DFT results

Within PBEsol, tetragonal RhCuAl$_2$ (P4/mmm) is found to have a DOS within ~0.2 eV of E$_F$ of 0.291 states/eV per atom, an average Fermi velocity of 7.411 10⁵ m/s, an isotropic shear modulus μ (Hill approximation) of 73.17 GPa, a polycrystalline Young's modulus (Hill) of 191.5 GPa, a C11 of 230.3 GPa and a C12 of 132.0 GPa.